First-principles data

r²SCAN+rVV10 predicts that an m-HfO2 (-111) slab in vacuum (P21/c, 10 cation layers) (zero adsorbate coverage) (remark: not checked against measurements; the k-mesh can miss a band edge) has an electron affinity (from the bulk band edge, mean of both faces) of 2.74 eV. r²SCAN+rVV10 gives a free-standing (110) slab of polar orthorhombic (Pca21) ZrO2 with 8 cation layers (polar axis: c, adsorbed NH3: 3 per face, cell area: 37 Å²) (remark: not checked against measurements; some molecules are loosely bound and turn easily; sensitive to the arrangement of H; the k-mesh can miss a band edge) an electron affinity (from the bulk band edge, mean of both faces) of 1.06 eV. one-shot HSE06 on r²SCAN+rVV10 orbitals and geometries gives anatase TiO2 (101) (bulk I41/amd, free-standing slab, 6 cation layers) (2-by-1 cell, both faces clean) (remark: not checked against measurements; one-shot gaps come out too wide in this compound; the k-mesh can miss a band edge) an electron affinity (from the bulk band edge, mean of both faces) of 4.38 eV. one-shot HSE06 on r²SCAN+rVV10 orbitals and geometries gives a free-standing (101) film of 8 cation layers cut from polar orthorhombic (Pca21) Hf0.5Zr0.5O2 (polar axis c, Hf and Zr in alternate planes, 1×2 cell, with 3 × (OH⁻ added on the positive face and H⁺ added on the negative face) per 74 Å² cell) (remark: not checked against measurements; sensitive to the arrangement of H; the k-mesh can miss a band edge) an electron affinity (from the bulk band edge, polarization's positive face) of 1.47 eV and an electron affinity (from the bulk band edge, polarization's negative face) of 0.45 eV. one-shot HSE06 on r²SCAN+rVV10 orbitals and geometries predicts that a free-standing (11-20) film of 8 cation layers cut from hexagonal (P-3m1) La2O3 (bare slab, Miller indices for a 3.9 × 3.9 × 6.1 Å cell) (remark: not checked against measurements; the k-mesh can miss a band edge) has an electron affinity (from the bulk band edge, mean of both faces) of -0.33 eV. r²SCAN+rVV10 gives a free-standing (10-10) film of 7 cation layers cut from wurtzite (P63mc) GaN (bare) (remark: not checked against measurements; the k-mesh can miss a band edge) an electron affinity (from the bulk band edge, mean of both faces) of 3.76 eV. r²SCAN+rVV10 predicts that an isolated slab of 6 cation layers cut parallel to the (100) plane of β-Ga2O3 (space group C2/m) (indexed with a = 12.2 Å, b = 3.0 Å, c = 5.8 Å, (2×1) slab, each surface with 2 adsorbed NH3 per 35 Å²) (remark: not checked against measurements; some molecules are loosely bound and turn easily; sensitive to the arrangement of H; the k-mesh can miss a band edge) has an electron affinity (from the bulk band edge, mean of both faces) of 2.25 eV. one-shot HSE06 on r²SCAN+rVV10 orbitals and geometries predicts that free-standing α-Al2O3 in the corundum structure (R-3c, (0001) slab, thickness = 8 cation layers) (indices for (a, b, c) = (4.8, 4.8, 13.0) Å, 2 HF(ads) per 20 Å² on each side) (remark: not checked against measurements; sensitive to the arrangement of H; the k-mesh can miss a band edge) has an electron affinity (from the bulk band edge, face with the higher vacuum level) of 0.03 eV and an electron affinity (from the bulk band edge, face with the lower vacuum level) of -1.46 eV. r²SCAN+rVV10 gives a free-standing (110) film of 5 cation layers cut from zinc blende (F-43m) AlN (bare slab, Miller indices for a 4.4 × 4.4 × 4.4 Å cell) (remark: not checked against measurements; the k-mesh can miss a band edge) an electron affinity (from the bulk band edge, mean of both faces) of 2.70 eV. one-shot HSE06 on r²SCAN+rVV10 orbitals and geometries predicts that a (11-20)-cut slab of B4 (wurtzite, P63mc) ZnO with 10 cationic layers and vacuum on both sides (uncapped, lattice free to relax in plane, pre-relaxation areas) (remark: not checked against measurements; the k-mesh can miss a band edge) has an electron affinity (from the bulk band edge, mean of both faces) of 4.74 eV. HSE06 on r²SCAN+rVV10 geometries gives free-standing SnO2 in the rutile structure (P42/mnm, (001) slab, thickness = 7 cation layers) (zero adsorbate coverage) (remark: not checked against measurements; the k-mesh can miss a band edge) an electron affinity (from the bulk band edge, mean of both faces) of 4.56 eV.